First-principles data

CH3OH* → CH3O* + H* on EtCp-precovered Ir(111) (1.9 EtCp/nm²), surface cell area 1.61 nm² by RPBE//rev-vdW-DF2 (remark: it binds differently on the clean surface; the clean surface's cell may differ in width) -> change in transition-state energy from the clean surface, with both energies relative to the gas 0.40 eV
Al(CH3)2Cl* → Al(CH3)Cl* + CH3* on Al-terminated Al3Ti(110) with 3.6 N(CH3)2 nm⁻² preadsorbed, surface cell area 1.4 nm² by harmonic transition-state theory on r2SCAN+rVV10//rev-vdW-DF2 (remark: the same calculation in rev-vdW-DF2 missed its lab check on clean surfaces' barriers; an adsorbed state may be short-lived; the layer rearranges into a higher form than its reference, and a lower one may exist; no saddle, as the path falls straight to the products; may be too fast, as any rise to the separated fragments isn't counted) -> decadic logarithm of the forward rate coefficient in s⁻¹ at 200 °C 9.3, decadic logarithm of the forward rate coefficient in s⁻¹ at 300 °C 9.4, decadic logarithm of the forward rate coefficient in s⁻¹ at 400 °C 9.6
pristine β-Si3N4(0001), Si atom (bonded to 3 H and N; one of 3 alike) of intact adsorbed trisilylamine, areal coverage of 0.67 per square nanometer by PBEsol ΔSCF on r2SCAN+rVV10 geometries (remark: not checked against measurements; the surface is metastable, as it has a lower form; at best metastable, as a reacted form is lower) -> Si 2p3/2 CLS (reference: Si bonded to 3 H and N in SiH3(NSi2H6) gas) 0.43 eV
gas-phase oxidative addition of HBr to RhCl(CO) to form RhHBrCl(CO) by transition-state theory with Eckart tunneling on ωB97M-V//ωB97X-D3(BJ) (remark: this method missed its lab check on rates; needs a change of spin, so may be far slower; may be far slower at low pressure; a path in another spin may be far faster) -> log₁₀ k_∞ at 100 °C (triplet PES, k_∞ in cm³ molec⁻¹ s⁻¹) -15.1, log₁₀ k_∞ at 200 °C (triplet PES, k_∞ in cm³ molec⁻¹ s⁻¹) -14.4, log₁₀ k_∞ at 300 °C (triplet PES, k_∞ in cm³ molec⁻¹ s⁻¹) -13.9, log₁₀ k_∞ at 400 °C (triplet PES, k_∞ in cm³ molec⁻¹ s⁻¹) -13.5